First-principles data

Q: What does ωB97M-V//r2SCAN+rVV10 give for the reaction [C2H5O]* + HfCl4 → Cl* + [C2H5O]HfCl3 at a full inhibitor layer of ethanol (bound by EtOH + OH* → C2H5O* + H2O; 3.4 per nm²) on amorphous MoO3, OH coverage 4.1 nm⁻² (native MoOx model) (slab cell with a surface area of 1.46 nm²) (remark: not checked against measurements; from a constrained structure, not a true saddle; one patch of a glass that a learned potential made)?
A: The transition-state energy (relative to the separated reactants) is -0.62 eV.

Task: estimate the optB88-vdW//r2SCAN+rVV10 result for the reaction Ru(EtCp)(NC4H4) → C11H12NRu* + H* (by C-H scission; Ru(EtCp)(NC4H4) = (ethylcyclopentadienyl)(pyrrolyl)ruthenium) at a full inhibitor layer of aniline (bound by aniline → C6H6N* + ½ H2; 5.4 per nm²), less one molecule per cell, on clean Cu(111) surface (slab cell with a surface area of 1.48 nm²) (remark: not checked against measurements; the top may be a constrained point on the way into the layer).
Answer: transition-state energy (relative to the separated reactants) 1.73 eV, activation barrier (from the adsorbed state) 2.50 eV and shift of the transition-state energy by the inhibitor (inhibited less uninhibited surface, each at its best site) 1.28 eV